{"compound": "Hf4SiN3", "space_group": "P63/mmc", "method": "DFT-r2SCAN", "elastic constant C11 [GPa]": 348, "elastic constant C12 [GPa]": 149, "elastic constant C13 [GPa]": 164, "elastic constant C33 [GPa]": 368, "elastic constant C44 [GPa]": 165}
{"compound": "Hf₄Ru₅Sn", "space_group": "P4/mmm, #123", "method": "DFT-r2SCAN", "mean imaginary part of the interband dielectric function from 800 to 2500 nm": 27}
{"compound": "InIrBr₆", "space_group": "C2, #5", "method": "r²SCAN+rVV10", "effective electron mass at 6° to the [101] direction [m0]": 0.88, "electron effective mass along [010] [m0]": 3.2, "effective electron mass at 5° to the [101̄] direction [m0]": 11}
{"compound": "Rb₂AgCrCl₆", "space_group": "Fm3̄m, #225", "method": "r²SCAN+U+rVV10 shifted to the HSE06 gap", "direct absorption edge (α = 10 μm⁻¹) [eV]": 3.19, "absorption coefficient at 589 nm from direct transitions [per μm]": 0.00, "ideal solar cell efficiency η (thickness L = 0.5 μm, direct absorption) [%]": 5.0}
{"compound": "HgZnSe₂", "space_group": "R3m, #160", "method": "r²SCAN+rVV10", "formation energy from the elements [eV per atom]": -0.50}
{"compound": "CrSeBr", "space_group": "P3m1, #156", "method": "r²SCAN+rVV10", "magnetic moment [μ_B/atom]": 1.00}
{"compound": "Ti₅ZnIn₄", "space_group": "P4/mmm, #123", "method": "DFT-r2SCAN", "unscreened Drude plasma energy [eV]": 3.50, "lowest principal unscreened plasma frequency [eV]": 1.63, "lowest plasmon energy ħω_pl [eV]": 13.99, "fraction of incident sunlight absorbed by an opaque specimen [%]": 47, "luminous transmittance T_lum for a 10 nm thin film [%]": 26, "bandwidth of hyperbolic dispersion [eV]": 0.00}
{"compound": "Mg₂Ag₃", "space_group": "C2/m, #12", "method": "DFT-r2SCAN", "reflectance dip wavelength [nm]": 580, "dip reflectance [%]": 61}
{"compound": "MnRhVO6", "space_group": "P-31c", "method": "r²SCAN+U shifted to the HSE06 gap", "calculated absorption threshold measured from the band-gap energy [eV]": 0.10, "direct absorption edge (α = 10 μm⁻¹) [eV]": 1.91, "absorption coefficient at 589 nm from direct transitions [per μm]": 37, "ideal solar cell efficiency η (thickness L = 0.5 μm, direct absorption) [%]": 25.8}
{"compound": "MgZrPt", "space_group": "Pnma, #62", "method": "DFT-r2SCAN", "R(450 nm) [%]": 50, "R(550 nm) [%]": 57, "R(633 nm) [%]": 59, "R(650 nm) [%]": 59}
{"compound": "Y₂MgGa₉", "space_group": "P4/mmm, #123", "method": "DFT-r2SCAN", "real part of the relative permittivity at 633 nm": -25, "imaginary relative permittivity (2nk) at 633 nm": 35}
{"compound": "Mn₂AlSi", "space_group": "Pmmm, #47", "method": "DFT-r2SCAN", "maximum sphere-projected spin moment [μB]": 2.99}